First-principles data

- Sr4Ir4AlSnSi2 [I4mm]: LAK mean density of states in a window of roughly ±0.4 eV centred on E_F 0.478 states/eV per atom
- FeIr3 [P4/mmm], +3.6% biaxial strain in the (110) plane, other dimensions held: DFT-r2SCAN mean density of states in a window of roughly ±0.4 eV centred on E_F 0.998 states/eV per atom, Γ-point frequency of the computational cell's topmost phonon branch 184.2 cm⁻¹, maximum site-projected spin moment 3.388 μ_B, E(ε) − E(0) 73.88 meV/atom, mean in-plane stress (negative in compression) 21.56 GPa
- AlGa3N2AsSb [Pmm2]: WC mean density of states in a window of roughly ±0.4 eV centred on E_F 0.211 states/eV per atom
- MoRh [P4/mmm]: DFT-HSE06 mean density of states in a window of roughly ±0.4 eV centred on E_F 0.429 states/eV per atom